Calculated properties

Task: estimate the HSE result for a Be atom occupying a Zn lattice site in ordered ZnSe₀.₂₅S₀.₇₅ (P4̄3m, no. 215) (an ordered alloy).
Answer: distance from the Be atom to its nearest neighbour, S (charge 0) 2.16 Å and displacement of the Be atom from the lattice site (charge 0) 0.00 Å